At the PBEsol level, GaHf3N2 [P63/mmc] shows a compression modulus of 198 GPa.

At the r²SCAN+U level, the (100) surface of VO [Pmmn] (on: cation) (remark: with the NH3 split) shows a ΔE_ads(NH₃) at a metal/metalloid cation site of -1.97 eV.

According to r²SCAN+U, YNiO₃ [P2₁/c] has a calculated density of 6.13 g/cm³ and an energy above the lowest-energy combination of other phases of -18 meV per atom.

At the r²SCAN level, Mn₅GeSi₂ [Amm2] shows an E_form of -0.3 eV atom⁻¹.

According to HSE06, CaBeO2 [P3121] has an E_form of -2.9 eV atom⁻¹.

According to r²SCAN+rVV10, Ag₁₆Sn₇TaTe₈S₁₆ [P1] has a compression modulus of 37 GPa.

According to r²SCAN+rVV10, a Ta₃Al(100) slab [Pm3̄n] has a surface energy σ of 2.8 J m⁻².

According to r²SCAN, Sc₆CoCu₅ [Immm] has an E_form of -0.3 eV atom⁻¹.

At the r²SCAN level, HfCoSi [Pnma] shows a calculated density of 10.25 g/cm³, an energy above the lowest-energy combination of other phases of -50 meV per atom, an E_coh of 6.06 eV atom⁻¹ and a total density of states (TDOS) at E_F of 0.40 per eV per atom.

At the r²SCAN level, Tb2Pt2Pb [P4/mbm] shows a calculated density of 13.50 g/cm³, an energy above the lowest-energy combination of other phases of -21 meV per atom and a total density of states (TDOS) at E_F of 0.45 per eV per atom.

According to r²SCAN, SrIrO₄ [C2/c] has a shear modulus of elasticity of 30 GPa and a Young's modulus (Y) of 78 GPa.

At the r²SCAN+rVV10 level, Al₂TeSe₄ [I4/m] shows an E_form of -0.7 eV atom⁻¹.

At the r²SCAN level, a Zr₄CuGe(101) slab [I422] shows a surface energy σ of 1.8 J m⁻².

According to r²SCAN, a Zr₃TiZn₄(110) slab [P4/mmm] has a work function of 4.1 eV.

At the r²SCAN level, HfZr5Si4 [P4/m] shows a calculated density of 6.67 g/cm³, an energy above the lowest-energy combination of other phases of 0 meV per atom, an E_coh of 6.27 eV atom⁻¹ and a total density of states (TDOS) at E_F of 0.72 per eV per atom.

According to HSE06, Ca₅AlTi₃TaSi₅O₂₅ [P1̄] has a computed band gap of 4.7 eV.

According to r²SCAN, FeB-type LaCu has a net spin moment of 0.0 Bohr magnetons per atom.

According to r²SCAN+rVV10, P₄Se₃S₃ [Pmc2₁] has a net spin moment of 0.0 Bohr magnetons per atom.

At the G₀W₀@r²SCAN level, rhombohedral perovskite BiAlO₃ shows a computed E_g,dir − E_g (G0W0, no excitonic effects) of 0.06 eV.

According to r²SCAN, a Fe₂Co₁₃(312) slab [C2/m] has a surface energy σ of 2.5 J m⁻².

At the r²SCAN level, MnTe₇Se₈O₃₂ [P1] shows a mean atomic volume of 15 Å3/atom.

According to r²SCANh, Cu₈TlAl₂₇As₁₈Se₁₈ [Pm] (ISPIN = 1) has an E_form of -0.7 eV atom⁻¹.

According to r²SCAN, AlB2-type VB2 [P6/mmm] has a compression modulus of 296 GPa. Measurements on it find a bulk modulus of 286 GPa.

At the r²SCAN, against HSE06's band edges level, interstitial Cu in Ca3MgO4 [Cmmm] shows a donor level below the CBM of 0.38 eV, a deepest defect level measured from the nearest band edge of 1.17 eV and an acceptor transition level relative to the valence band maximum of 5.23 eV.